formula & system & method & remark & result \\
\hline
amorphous Al2O3 on amorphous InGaZn4O7 & mean line of the regular O atoms inside the amorphous InGaZn4O7 in a stack & HSE06 ΔSCF & one small model of the interface & core-level O 1s binding energy (from the valence band maximum of amorphous InGaZn4O7, calibrated to one measured line) 527.95 eV \\
silanol-terminated SiO$_{2}$ (α-cristobalite, (101) face) with 4.9 single ≡Si–OH sites per nm² & surface O atom (bonded to Si, and to In of the adsorbate; 0.3 Å below the adsorbate-free surface's top heavy atom) beside the adsorbed product of the step O-InMe2* + O3 → O-InMe(OOOMe)* (earlier: InMe3 binds at O-H and loses Me as CH4), coverage 0.61 per nm² & r2SCAN ΔSCF on r2SCAN+rVV10 geometries & its lab check passed, but had no case like this; the product may have lower forms & core-level O 1s binding energy (from the vacuum level of the adsorbate-free surface, calibrated to one measured line) 536.27 eV; core-level O 1s binding-energy shift (relative to the substrate's own line) -1.70 eV; initial-state part of the O 1s shift (relative to the substrate's own line) -1.12 eV; final-state (screening) part of the O 1s shift (relative to the substrate's own line) -0.58 eV \\
hydroxylated monoclinic HfO2(-111), with 2.3 terminal OH and 2.3 bridging OH per nm² & surface O atom (bonded to 2 Hf, and to Hf of the adsorbate; 0.6 Å below the adsorbate-free surface's top heavy atom) beside the adsorbed product of the step O-H* + HfCl4 → O-HfCl3* + HCl, coverage 0.76 per nm² & PBEsol ΔSCF on r2SCAN+rVV10 geometries & its lab check passed, but had no case like this; the product may have lower forms & core-level O 1s binding energy (from the vacuum level of the adsorbate-free surface, calibrated to one measured line) 535.19 eV; core-level O 1s binding-energy shift (relative to the substrate's own line) -0.16 eV \\
bare hexagonal La2O3(0001) & surface O atom (bonded to 6 La; 2.0 Å below the adsorbate-free surface's top heavy atom) beside the adsorbed product of the step MoO2Cl2 → MoO2Cl* + Cl*, coverage 0.83 per nm² & r2SCAN ΔSCF on r2SCAN+rVV10 geometries & its lab check passed, but had no case like this; the product may have lower forms; a little less sure, as it converged slowly & core-level O 1s binding energy (from the vacuum level of the adsorbate-free surface, calibrated to one measured line) 532.79 eV \\
hydroxylated monoclinic ZrO2(-111), with 4.5 bridging OH per nm² & surface O atom (bonded to 3 Zr, and to Si of the adsorbate; 0.7 Å below the adsorbate-free surface's top heavy atom) beside reacted Si(nPr)Cl3 (split into C3H7Cl2Si (on O and Zr) and Cl (on Zr)), coverage 0.75 per nm² & r2SCAN ΔSCF on r2SCAN+rVV10 geometries & its lab check passed, but had no case like this; other products may be lower & core-level O 1s binding energy (from the vacuum level of the adsorbate-free surface, calibrated to one measured line) 535.59 eV; core-level O 1s binding-energy shift (relative to the substrate's own line) 0.93 eV; initial-state part of the O 1s shift (relative to the substrate's own line) 0.59 eV; final-state (screening) part of the O 1s shift (relative to the substrate's own line) 0.34 eV \\
Mo(110)-(2×1)-O (θ = 1/2, 3-fold hollow sites) & surface O atom (bonded to 3 Mo, and to Al of the adsorbate; 0.2 Å above the adsorbate-free surface's top heavy atom; one of 2 alike) beside reacted AlMe2(OiPr) (split into C4H10AlO (on Mo and O) and CH3 (on Mo)), coverage 0.89 per nm² & RPBE ΔSCF on r2SCAN+rVV10 geometries & its lab check passed, but had no case like this; other products may be lower & core-level O 1s binding energy (from the Fermi level, calibrated to one measured line) 530.84 eV \\
amorphous SiO2 between Mo(110) electrodes with 1.8 more O per nm² & mean line of the regular O atoms 3 to 5.5 Å from the metal in the amorphous SiO2 in a stack & r2SCAN ΔSCF & one small model of the interface; the stack has a lower, rebuilt form; the oxide's binding energies are probably too high & core-level O 1s binding energy (from the Fermi level, calibrated to one measured line) 532.41 eV \\
surface-hydroxylated anatase TiO$_{2}$(001) (4.7 OH_t/nm²) & surface O atom (bonded to Ti, and to Ti of the adsorbate; accepting an H bond from O; level with the adsorbate-free surface's top heavy atom) beside the adsorbed product of the step O-H* + Ti(NMe2)4 → O-Ti(NMe2)3* + HNMe2, coverage 0.78 per nm² & PBEsol ΔSCF on r2SCAN+rVV10 geometries & its lab check passed, but had no case like this; the real surface's full reconstruction is left out; the product may have lower forms & core-level O 1s binding energy (from the vacuum level of the adsorbate-free surface, calibrated to one measured line) 535.67 eV; core-level O 1s binding-energy shift (relative to the substrate's own line) -0.01 eV \\
bare a-Al$_{2}$O$_{3}$ & surface O atom (bonded to H and 2 Al; donating an H bond to F; 0.2 Å below the adsorbate-free surface's top heavy atom) beside reacted HF (split into F (on Al) and H (on O)), coverage 0.90 per nm² & HSE06 ΔSCF on r2SCAN+rVV10 geometries & its lab check passed, but had no case like this; one small patch, and a learned potential made the glass; other products may be lower & core-level O 1s binding energy (from the vacuum level of the adsorbate-free surface, calibrated to one measured line) 538.13 eV; core-level O 1s binding-energy shift (relative to the substrate's own line) 1.31 eV \\
a-SiO$_{2}$ with Pt(111) top and bottom electrodes & O atom (bonded to 1 Si at 1.59 Å and 1 Pt at 2.00 Å with an angle of 132°; 1.8 Å into the amorphous SiO2 from the electrode's outer plane) in a stack & r2SCAN ΔSCF & atoms' shifts narrowly missed their lab check; one small model of the interface; the stack has a lower, rebuilt form; the oxide's binding energies are probably too high & core-level O 1s binding energy (from the Fermi level, calibrated to one measured line) 529.41 eV \\
0.25 ML O(hcp)/Ru(0001)-(2×2) & O atom (bonded to 3 Ru of the surface; one of 2 alike) of reacted RuO4 (split into O2Ru (on Ru) and 2 × O (on Ru)), coverage 0.99 per nm² & r2SCAN ΔSCF on r2SCAN+rVV10 geometries & its lab check passed, but had no case like this; other products may be lower & core-level O 1s binding energy (from the Fermi level, calibrated to one measured line) 529.97 eV \\
O-covered Ir(111) (0.25 ML, fcc sites, 2×2) & surface O atom (bonded to 2 Si of the adsorbate; 1.3 Å above the adsorbate-free surface's top heavy atom) beside reacted Si2H6 (split into HOSi (with O from the slab, on Ir), 4 × H (on Ir) and SiH (on Ir and O)), coverage 0.98 per nm² & PBEsol ΔSCF on r2SCAN+rVV10 geometries & its lab check passed, but had no case like this; other products may be lower & core-level O 1s binding energy (from the Fermi level, calibrated to one measured line) 530.86 eV \\